KScO2 (P6_3/mmc), at 10 GPa; DFT-HSE06; elastic tensor component C33 269.0 GPa; elastic tensor component C44 63.53 GPa; Poisson's ratio from the Hill-averaged bulk and shear moduli 0.268; longitudinal wave velocity of the polycrystalline aggregate 8.265 km/s; polycrystalline transverse sound velocity 4.655 km/s; Debye temperature from elastic constants 660.9 K
Pd15AgSn4 (P4/mmm); DFT-r2SCAN; elastic tensor component C33 204.0 GPa; elastic tensor component C44 65.51 GPa; Poisson's ratio from the Hill-averaged bulk and shear moduli 0.370; longitudinal wave velocity of the polycrystalline aggregate 4.464 km/s; polycrystalline transverse sound velocity 2.028 km/s; Debye temperature from elastic constants 270.6 K
TiZnGa (P63/mmc); HSE12s; elastic tensor component C33 231.6 GPa; elastic tensor component C44 88.29 GPa; Poisson's ratio from the Hill-averaged bulk and shear moduli 0.218; longitudinal wave velocity of the polycrystalline aggregate 5.927 km/s; polycrystalline transverse sound velocity 3.558 km/s; Debye temperature from elastic constants 472.9 K
Sc4PtAu2Ga (R-3m); DFT-r2SCAN; elastic tensor component C33 193.4 GPa; elastic tensor component C44 37.88 GPa; Poisson's ratio from the Hill-averaged bulk and shear moduli 0.340; longitudinal wave velocity of the polycrystalline aggregate 4.269 km/s; polycrystalline transverse sound velocity 2.103 km/s; Debye temperature from elastic constants 264.2 K
Ni2RhAl4 (R-3m); DFT-PBEsol; elastic tensor component C33 291.9 GPa; elastic tensor component C44 97.56 GPa; Poisson's ratio from the Hill-averaged bulk and shear moduli 0.236; longitudinal wave velocity of the polycrystalline aggregate 7.014 km/s; polycrystalline transverse sound velocity 4.123 km/s; Debye temperature from elastic constants 572.6 K
SrTlO6Br (P312), on the lattice of SrTlO6I; DFT-r2SCAN; elastic tensor component C33 76.54 GPa; elastic tensor component C44 26.65 GPa; Poisson's ratio from the Hill-averaged bulk and shear moduli 0.299; longitudinal wave velocity of the polycrystalline aggregate 4.391 km/s; polycrystalline transverse sound velocity 2.352 km/s; Debye temperature from elastic constants 314.7 K
CaAgGe (P6_3/mmc); DFT-PBEsol; elastic tensor component C33 56.51 GPa; elastic tensor component C44 38.79 GPa; Poisson's ratio from the Hill-averaged bulk and shear moduli 0.230; longitudinal wave velocity of the polycrystalline aggregate 4.416 km/s; polycrystalline transverse sound velocity 2.615 km/s; Debye temperature from elastic constants 312.9 K
Pb4GeS2Se3 (R-3m); DFT-HSE06; elastic tensor component C33 86.94 GPa; elastic tensor component C44 48.53 GPa; Poisson's ratio from the Hill-averaged bulk and shear moduli 0.247; longitudinal wave velocity of the polycrystalline aggregate 3.666 km/s; polycrystalline transverse sound velocity 2.124 km/s; Debye temperature from elastic constants 234.7 K
CdSn4Se5 (I4/mmm); DFT-PBEsol; elastic tensor component C33 134.9 GPa; elastic tensor component C44 14.04 GPa; Poisson's ratio from the Hill-averaged bulk and shear moduli 0.290; longitudinal wave velocity of the polycrystalline aggregate 3.762 km/s; polycrystalline transverse sound velocity 2.046 km/s; Debye temperature from elastic constants 230.6 K
Nb4Ag (I4/m); DFT-PBEsol; elastic tensor component C33 231.6 GPa; elastic tensor component C44 57.00 GPa; Poisson's ratio from the Hill-averaged bulk and shear moduli 0.355; longitudinal wave velocity of the polycrystalline aggregate 5.107 km/s; polycrystalline transverse sound velocity 2.418 km/s; Debye temperature from elastic constants 311.6 K
SrCuIn3 (I4mm); DFT-PBEsol; elastic tensor component C33 81.14 GPa; elastic tensor component C44 29.63 GPa; Poisson's ratio from the Hill-averaged bulk and shear moduli 0.291; longitudinal wave velocity of the polycrystalline aggregate 3.622 km/s; polycrystalline transverse sound velocity 1.966 km/s; Debye temperature from elastic constants 225.8 K
CuTi2Sb3 (P-4m2); DFT-HSE06; elastic tensor component C33 181.3 GPa; elastic tensor component C44 47.42 GPa; Poisson's ratio from the Hill-averaged bulk and shear moduli 0.271; longitudinal wave velocity of the polycrystalline aggregate 4.915 km/s; polycrystalline transverse sound velocity 2.754 km/s; Debye temperature from elastic constants 338.7 K